Simulation summary

| compound | space group | case | functional | remark | formation energy per atom [eV per atom] | observed |
|---|---|---|---|---|---|---|
| Cu0.75Mg0.25WO4 | P2/c | chemically disordered alloy | r2SCAN | The cell didn't keep the structure that is given, since it was strained by 6%, so its values are those of a distorted form | -2.00 | - |
| Ba3In2F12 | P4/mbm | - | r2SCAN | - | -3.60 | - |
| YTi0.75Mn0.25O3 | Pnma | random alloy | r2SCAN+U | - | -3.49 | - |
| scandium oxychloride (ScOCl) | Pmmn | - | r2SCAN+rVV10 | - | -3.33 | formation enthalpy -957.3 kJ/mol (298 K) |
| HgTe0.5S0.5 | P3_221 | chemically disordered alloy | r2SCAN+rVV10 | - | -0.17 | - |
| Ti5TaC5 | C2/m | - | r2SCAN | - | -0.94 | - |
| Zn0.286Mg0.714V2O6 | C2/m | chemically disordered alloy | r2SCAN | - | -2.57 | - |
| β-zirconium nitride iodide | - | - | r2SCAN+rVV10 | - | -1.65 | - |
| B0.946Al0.054N | P63/mmc | random alloy | r2SCAN+rVV10 | The cell didn't keep the structure that is given, since its atoms moved up to 1.0 Å from their sites, so its values are those of a distorted form | -1.36 | - |
| Sc0.75Al0.25B2 | P6/mmm | chemically disordered alloy | r2SCAN | - | -0.69 | - |
| 2H-barium nickelate | P6_3/mmc | - | r2SCAN | - | -1.96 | - |
| Lu0.875Bi0.125VO4 | I41/amd | random alloy | r2SCAN | - | -3.10 | - |